According to HSE12s, S substituting for O (site 2 of 2) in NaBaTa2O6 (C2/m) (1 in 18) has a density of states within about 0.4 eV of the Fermi energy of 0.157 states/eV per atom.

At the rev-vdW-DF2 level, neutral antisite titanium on the platinum sublattice in TiPtCuAl (F-43m) (cell size N_atoms = 32) shows a density of states within about 0.4 eV of the Fermi energy of 0.655 states/eV per atom.

At the DFT-PBEsol level, substitutional silver on the platinum site in Pt2In3 (P-3m1) (5.56% Ag-doped) shows a density of states within about 0.4 eV of the Fermi energy of 0.244 states/eV per atom.

At the DFT-PBEsol level, a neutral La vacancy in La2Ni4GeSi3 (P-4m2) (30-atom cell) shows a density of states within about 0.4 eV of the Fermi energy of 0.625 states/eV per atom.

At the DFT-PBEsol level, a neutral vacancy on the silicon sublattice in Y3CoAl3Si2 (P31m) (cell size N_atoms = 27) shows a density of states within about 0.4 eV of the Fermi energy of 0.441 states/eV per atom.

According to BEEF-vdW, a neutral Zr-on-In antisite in Zr3InCN (P-3m1) (36-atom cell) has a density of states within about 0.4 eV of the Fermi energy of 0.450 states/eV per atom.

At the hybrid DFT (HSE06) level, substitutional gold on the rhodium site in NbRhSi (Pnma) (substituted fraction x = 1/8) shows a density of states within about 0.4 eV of the Fermi energy of 0.289 states/eV per atom.

According to DFT (r2SCAN), neutral antisite lanthanum on the nickel sublattice (next to 3 Ga, 1 La, 3 Ni and 3 Y) in LaYNi4Ga2 (P-6m2) (cell size N_atoms = 32) has a density of states within about 0.4 eV of the Fermi energy of 0.652 states/eV per atom.